| Compound | Method | Remark | Result | lab value |
|---|---|---|---|---|
| P21/m V2O5(001) on Fm-3m SnF3(111) | r²SCAN+rVV10 with HSE06 band edges | - | barrier height for holes going from V₂O₅ to SnF₃ -2.03 eV; barrier height for electrons going from SnF₃ to V₂O₅ -3.17 eV | - |
| B3 AlSb(110)/rhombohedral KErTe₂(101̄4) heterointerface | r²SCAN+rVV10 with HSE06 band edges | 4f levels left out | barrier height for holes going from AlSb to KErTe₂ 0.472 eV; barrier height for electrons going from KErTe₂ to AlSb 0.379 eV | - |
| cubic BaF₂(110)/trigonal TiS₂(0001) heterointerface, fit 2 | r²SCAN+rVV10 with HSE06 band edges | - | barrier height for holes going from BaF₂ to TiS₂ -2.32 eV; barrier height for electrons going from TiS₂ to BaF₂ 5.90 eV | - |
| P63mc CdS(10-10) on Pbam Pb3O4(110) | r²SCAN+rVV10 with HSE06 band edges | - | barrier height for holes going from CdS to Pb₃O₄ -0.484 eV; barrier height for electrons going from Pb₃O₄ to CdS -0.0345 eV | - |
| orthorhombic MgB₇(001)/cubic ZnS(110) heterointerface | r²SCAN+rVV10 with HSE06 band edges | - | barrier height for holes going from MgB₇ to ZnS 1.11 eV; barrier height for electrons going from ZnS to MgB₇ -0.139 eV | - |
| hexagonal BN(0001)/monoclinic MnPS₃(001) heterointerface | r²SCAN+rVV10 with HSE06 band edges | - | barrier height for holes going from BN to MnPS₃ -0.624 eV; barrier height for electrons going from MnPS₃ to BN 1.91 eV | - |
| tetragonal Bi₂O₂Te(103)/cubic PbSe(110) heterointerface | r²SCAN+rVV10 with HSE06 band edges | - | barrier height for holes going from Bi₂O₂Te to PbSe -0.214 eV; barrier height for electrons going from PbSe to Bi₂O₂Te -0.323 eV | - |
| B1 KF(100)/hexagonal GaN(112̄0) heterointerface | r²SCAN+rVV10 with HSE06 band edges | - | barrier height for holes going from KF to GaN -4.92 eV; barrier height for electrons going from GaN to KF 0.284 eV | - |
| TiO₂(112) (I4₁/amd)/tetragonal Sr₃Ti₂O₇(001) heterointerface | r²SCAN+rVV10 with HSE06 band edges | - | barrier height for holes going from TiO₂ to Sr₃Ti₂O₇ -2.16 eV; barrier height for electrons going from Sr₃Ti₂O₇ to TiO₂ -2.02 eV | - |
| hexagonal GaN(112̄0)/kesterite-type Cu₂ZnSnS₄(100) heterointerface | r²SCAN+rVV10 with HSE06 band edges | - | barrier height for holes going from GaN to Cu₂ZnSnS₄ -1.41 eV; barrier height for electrons going from Cu₂ZnSnS₄ to GaN 0.456 eV | - |
| F-43m AlSb(110) on Pnma BaCu2Se2(001) | r²SCAN+rVV10 with HSE06 band edges | - | barrier height for holes going from AlSb to BaCu₂Se₂ 0.174 eV; barrier height for electrons going from BaCu₂Se₂ to AlSb 0.0388 eV | - |
| cubic NaF(100)/hexagonal MoTe₂(0001) heterointerface | r²SCAN+rVV10 with HSE06 band edges | - | barrier height for holes going from NaF to MoTe₂ -3.11 eV; barrier height for electrons going from MoTe₂ to NaF 4.52 eV | - |
| cubic NaF(100)/cubic K₂PtCl₆(100) heterointerface, fit 2 | r²SCAN+rVV10 with HSE06 band edges | - | barrier height for holes going from NaF to K₂PtCl₆ -2.38 eV; barrier height for electrons going from K₂PtCl₆ to NaF 3.54 eV | - |
| Pnma AlO2H(100) on I-42d ZnCN2(100) | r²SCAN+rVV10 with HSE06 band edges | - | barrier height for holes going from AlO₂H to ZnCN₂ -1.62 eV; barrier height for electrons going from ZnCN₂ to AlO₂H 1.31 eV | - |
| cubic SrCl₂(111)/palmierite-type Ba₃P₂O₈(0001) heterointerface | r²SCAN+rVV10 with HSE06 band edges | - | barrier height for holes going from SrCl₂ to Ba₃P₂O₈ -2.52 eV; barrier height for electrons going from Ba₃P₂O₈ to SrCl₂ -2.93 eV | - |
| rhombohedral CdCl₂(0001)/tetragonal HgCdTe₂(001) [zincblende (100)] heterointerface | r²SCAN+rVV10 with HSE06 band edges | - | barrier height for holes going from CdCl₂ to HgCdTe₂ -3.83 eV; barrier height for electrons going from HgCdTe₂ to CdCl₂ 0.594 eV | - |
| cubic ZnS(110)/rhombohedral La₂GeI₂(0001) heterointerface | r²SCAN+rVV10 with HSE06 band edges | - | barrier height for holes going from ZnS to La₂GeI₂ -1.39 eV; barrier height for electrons going from La₂GeI₂ to ZnS 1.38 eV | - |
| P63mc ZnO(10-10) on F-43m SiC(111)B | r²SCAN+rVV10 with HSE06 band edges | - | barrier height for holes going from ZnO to SiC -2.28 eV; barrier height for electrons going from SiC to ZnO -1.98 eV | the interface of SiC with ZnO (wurtzite): valence band offset 1.38 eV (in size, film, on 6H-SiC, type-II, XPS); the interface of ZnO with SiC (4H): conduction band offset 1.5 eV (in size, (0001) face, type II, 8 degree miscut substrate, photoemission) |
| hexagonal MoSe₂(0001)/tetragonal TeO₂(101) heterointerface | r²SCAN+rVV10 with HSE06 band edges | - | barrier height for holes going from MoSe₂ to TeO₂ 1.63 eV; barrier height for electrons going from TeO₂ to MoSe₂ -1.09 eV | - |
| orthorhombic Mg₂SiO₄(100)/rhombohedral RbDyO₂(0001) heterointerface | r²SCAN+rVV10 with HSE06 band edges | 4f levels left out | barrier height for holes going from Mg₂SiO₄ to RbDyO₂ -3.61 eV; barrier height for electrons going from RbDyO₂ to Mg₂SiO₄ -1.86 eV | - |
| monoclinic Lu₂SiO₅(201̄)/SnSe(100) (Pnma) heterointerface | r²SCAN+rVV10 with HSE06 band edges | - | barrier height for holes going from Lu₂SiO₅ to SnSe -2.94 eV; barrier height for electrons going from SnSe to Lu₂SiO₅ 2.59 eV | - |
| trigonal MgBr₂(0001)/orthorhombic Sc₂S₃(001) heterointerface | r²SCAN+rVV10 with HSE06 band edges | - | barrier height for holes going from MgBr₂ to Sc₂S₃ -2.37 eV; barrier height for electrons going from Sc₂S₃ to MgBr₂ 1.16 eV | - |
| hexagonal GaN(101̄0)/M-NdNbO₄(110) heterointerface, fit 2 | r²SCAN+rVV10 with HSE06 band edges | 4f levels left out | barrier height for holes going from GaN to NdNbO₄ 1.27 eV; barrier height for electrons going from NdNbO₄ to GaN -0.720 eV | - |
| hexagonal CdS(112̄0)/M-NdNbO₄(110) heterointerface | r²SCAN+rVV10 with HSE06 band edges | 4f levels left out | barrier height for holes going from CdS to NdNbO₄ 0.378 eV; barrier height for electrons going from NdNbO₄ to CdS -2.62 eV | - |